Calculated properties

Q: What does DFT (r2SCAN) give for LaNi₉Si₂ in I4₁/amd?
A: The real relative permittivity (n² − k²) at 633 nm is -11 and the imaginary permittivity ε″ at 633 nm is 24.

Q: What does DFT (r2SCAN) give for Ti3CO3 in P21/m?
A: The real relative permittivity (n² − k²) at 633 nm is -1.2 and the imaginary permittivity ε″ at 633 nm is 5.7.

Task: estimate the DFT (r2SCAN) result for Ti5C4O in Immm.
Answer: real relative permittivity (n² − k²) at 633 nm 6.3 and imaginary permittivity ε″ at 633 nm 8.4

Task: estimate the DFT (r2SCAN) result for CaPtAu₂ in P4/mmm.
Answer: real relative permittivity (n² − k²) at 633 nm -12 and imaginary permittivity ε″ at 633 nm 17

Task: estimate the DFT (r2SCAN) result for Y₂ZrRu₃ in Cmmm.
Answer: real relative permittivity (n² − k²) at 633 nm -0.23 and imaginary permittivity ε″ at 633 nm 16

Q: What does DFT (r2SCAN) give for Zr₃SnN₂ in P6₃/mmc?
A: The real relative permittivity (n² − k²) at 633 nm is -6.6 and the imaginary permittivity ε″ at 633 nm is 28.

Q: What does DFT (r2SCAN) give for Sc₆Pd₅ in Cmmm?
A: The real relative permittivity (n² − k²) at 633 nm is -5.6 and the imaginary permittivity ε″ at 633 nm is 7.5.

Task: estimate the DFT (r2SCAN) result for MgIr₂Al₂ in P4/mbm.
Answer: real relative permittivity (n² − k²) at 633 nm -8.5 and imaginary permittivity ε″ at 633 nm 15